[r²SCAN] orthorhombic Nb₂V₂CoNi (space group Amm2): largest spin magnetic moment in an atom-centered sphere = 1.06 μB, energy difference E_non-AM − E_AM between the most stable non-altermagnetic and altermagnetic orders = -11 meV per magnetic atom
[r2SCAN+U] rhombohedral Mn₄CrF₁₀ (space group R3̄m): largest spin magnetic moment in an atom-centered sphere = 4.35 μB
[r²SCAN] tetragonal FeRuRh₂Ir₄ (space group P4/mmm): largest spin magnetic moment in an atom-centered sphere = 3.10 μB
[r²SCAN] orthorhombic MgMnB₁₄ (space group Imma): largest spin magnetic moment in an atom-centered sphere = 3.51 μB, mean spin splitting ⟨ΔE_s⟩ of the filled bands (topmost 1 eV) = 0.171 eV, mean spin splitting ⟨ΔE_s⟩ of the empty bands (lowest 1 eV) = 0.23 eV, energy difference E_non-AM − E_AM between the most stable non-altermagnetic and altermagnetic orders = 4.7 meV per magnetic atom
[r²SCAN] MnRuPt6 (space group C2/m): largest spin magnetic moment in an atom-centered sphere = 4.02 μB
[r²SCAN] orthorhombic BaFeAl₄ (space group Pmma): largest spin magnetic moment in an atom-centered sphere = 1.90 μB
[r²SCAN] tetragonal CeCo₂P₂ (space group I4/mmm): largest spin magnetic moment in an atom-centered sphere = 1.05 μB
[r²SCAN] CrRu4Al3 (space group P4/mmm): largest spin magnetic moment in an atom-centered sphere = 1.95 μB